Ag adatom on Cu(111) by r²SCAN+rVV10 => shortest interatomic distance to Cu at the equilibrium adsorption site (lowest in energy) 2.54 angstrom, z_ad − z_top(clean) at the lowest-energy site 2.05 angstrom, Bader charge at the lowest-energy site 0.02 e, size of the adatom's Hirshfeld spin moment at its lowest-energy binding site 0.00 μ_B, E(hcp) − E(fcc) 0.008 eV